Cd4TeSeS2 (I-42m, No. 121), (1 1 0) slab, Cd2TeSe termination above Cd, from the bulk band edges by HSE06 => E_vac − E_CBM 4.72 eV
CuMg2AlSe4 (I-42m, No. 121), N dopant on a Se site (N_Se), in the growth that favours it most by r2SCAN with HSE06 band edges (remark: further charges may be stable) => charge-state 0 formation energy (EF at the VB maximum) 2.84 eV, charge-state -1 formation energy (EF at the VB maximum) 3.58 eV
ZB indium(III) arsenide, Al interstitial (Al_i) by r2SCAN+rVV10 with HSE06 band edges (remark: further charges may be stable) => (+3/+2) thermodynamic transition level above the valence band edge 0.39 eV, (+3/+2) thermodynamic transition level below the conduction band edge 0.03 eV
Cs2KVF6 (R-3m, No. 166), (01-12) slab, half a layer of Cs termination above F by r2SCAN+U => filled surface-state level above Ev 0.12 eV, directionally averaged tensile surface stress 0.3 N/m
TlLuTe2 (R-3m, No. 166), Pb dopant on a Tl site (Pb_Tl), in the growth that favours it most by r2SCAN+rVV10 with HSE06 band edges (remark: further charges may be stable) => energy of defect formation with the Fermi level at the gap centre 0.91 eV
α-Al2O3 (R-3c), Hf on Al's site next to Hf on Al's site by HSE06 => (-1/-2) thermodynamic transition level above the valence band edge 7.76 eV, (-1/-2) thermodynamic transition level below the conduction band edge 0.34 eV
titanium(IV) oxysulfate (TiO(SO4)) (Pnma, No. 62), vacancy on the O sublattice (V_O), site 4a at 0 0 0 by DD-RSH-CAM (remark: further charges may be stable; The perfect crystal gains by a distortion that a defect or a carrier set off in another calculation, so it is probably unstable at 0 K, and these numbers are for the undistorted form) => (+2/+1) thermodynamic transition level above the valence band edge 3.16 eV, (+2/+1) thermodynamic transition level below the conduction band edge 2.53 eV
CaGa2As2 (R-3m, No. 166), H interstitial (H_i), in the growth that favours it most by r2SCAN with HSE06 band edges => charge-state +1 formation energy (EF at the VB maximum) 2.18 eV, charge-state 0 formation energy (EF at the VB maximum) 1.49 eV, charge-state -1 formation energy (EF at the VB maximum) 1.50 eV
Gd(SO4)(OH) (P21/c, No. 14), (1 0 -1) slab, O (out of O4H2) termination above O (out of GdO), S, O, Gd (out of GdO), O, O3H2 (out of O4H2) and O, from the bulk band edges by HSE06 => E_vac − E_CBM 1.45 eV
Mg1.5Ni0.5GeO4 (Fd-3m, No. 227), statistically disordered mixed crystal by HSE06 => theoretical band gap Eg 4.49 eV
NaBr·2H2O (P21/c, No. 14), vacancy on the O sublattice (V_O), site 4e at 0.21 0.69 0.83 by r2SCAN+rVV10 with HSE06 band edges (remark: further charges may be stable) => (+2/0) thermodynamic transition level above the valence band edge 1.03 eV, (+2/0) thermodynamic transition level below the conduction band edge 4.71 eV
HZO (HfZrO4) (Pc, No. 7), Y–La defect pair (Y_Zr–La_Hf), an ordered alloy by HSE06 (remark: the host may rearrange around La_Hf(+1)) => complex binding energy ((La_Hf-Y_Zr)^0 from La_Hf^+1 + Y_Zr^-1, energy released on pairing) 0.72 eV
Bi3ScS6 (R-3, No. 148), Bi–Sc exchange defect, charge: 0 by r2SCAN+rVV10 => site-exchange energy for two neighboring atoms 0.44 eV
Ba2Yb(BO3)2Cl (P21/m) by r²SCAN => ΔE_hull 0.0 meV/atom, atomization energy per atom 6.17 eV/atom, ρ 5.29 g/cm^3, formation energy per atom including spin-orbit coupling -3.112 eV/atom
spinel indium zinc sulfide, S-on-Zn antisite defect (S_Zn), in the growth that favours it most by r2SCAN with HSE06 band edges (remark: further charges may be stable) => charge-state +2 formation energy (EF at the VB maximum) 0.11 eV, charge-state +1 formation energy (EF at the VB maximum) 0.78 eV, charge-state 0 formation energy (EF at the VB maximum) 1.65 eV, charge-state -1 formation energy (EF at the VB maximum) 3.23 eV, charge-state -2 formation energy (EF at the VB maximum) 5.18 eV
In3GaO6 (Ia-3), (110) surface, ending in InO2 over O, from the bulk band edges by HSE06 => ionisation energy 7.41 eV
skutterudite BaPt4Ge12, Ba vacancy migration, path: the easiest by r2SCAN on a learned potential's paths => E_mig 4.13 eV
Ba2TiS4 (P21/m, No. 11), F dopant on a S site (F_S), site 4f at -0.01 0.01 0.72 by r2SCAN+rVV10 with HSE06 band edges (remark: further charges may be stable) => zero-phonon energy for hole capture at a centre of charge 0 2.25 eV, structural relaxation energy after a defect of charge 0 captures a hole 0.63 eV, ⟨ħω⟩ (h⁺ capture, initial q = 0) 36 meV, S (Huang–Rhys, lower bound) for h⁺ capture at q = 0 17.5, classical NMP hole-capture barrier (initial charge state 0) 1.04 eV, PL peak position for radiative hole capture by the 0 charge state 1.62 eV
Bi2TeO6 (P21/c, No. 14), vacancy on the Te sublattice (V_Te) by r2SCAN with HSE06 band edges => unpaired-spin count for q = -3 1, unpaired-spin count for q = -6 0.00
AgCu2PS4 (I-42m, No. 121), Sr dopant on an Ag site (Sr_Ag) by HSE06 => (+1/-1) thermodynamic transition level above the valence band edge 1.91 eV, (+1/-1) thermodynamic transition level below the conduction band edge 0.62 eV
scheelite-type BaMoO4 (I41/a), Y on Ba's site by r2SCAN with HSE06 band edges (remark: further charges may be stable) => zero-phonon energy for hole capture at a centre of charge 0 4.29 eV, structural relaxation energy after a defect of charge 0 captures a hole 1.03 eV, ⟨ħω⟩ (h⁺ capture, initial q = 0) 78 meV, S (Huang–Rhys, lower bound) for h⁺ capture at q = 0 13.2, classical NMP hole-capture barrier (initial charge state 0) 2.58 eV, PL peak position for radiative hole capture by the 0 charge state 3.26 eV
barium hexaboride (BaB6) (Pm-3m, No. 221), (1 0 0) slab, half a layer of Ba termination above B by r²SCAN => directionally averaged tensile surface stress 0.5 N/m
double perovskite La2MgGeO6, vacancy on the La sublattice (V_La) by r2SCAN with HSE06 band edges => (-2/-3) thermodynamic transition level above the valence band edge 1.51 eV, (-2/-3) thermodynamic transition level below the conduction band edge 4.48 eV
Ag2CdSiSe4 (I-42m, No. 121), vacancy on the Ag sublattice (V_Ag), in the growth that favours it most by r2SCAN+rVV10 with HSE06 band edges => charge-state 0 formation energy (EF at the VB maximum) 0.51 eV, charge-state -1 formation energy (EF at the VB maximum) 0.60 eV